Computed values

- Cl-covered Si(001)-2×1, reaction GeCl2(g) + Cl* → GeCl3* (insertion in a surface bond) at a surface Si atom, 2.36 nm² cell: HSE06-D3(BJ)//r2SCAN+rVV10 with a ωB97M-V cluster correction (remark: not checked against measurements) ΔE<sub>ads</sub> of the pre-reaction complex (negative when bound) -0.40 eV, energy of reaction from isolated reactants to product -0.25 eV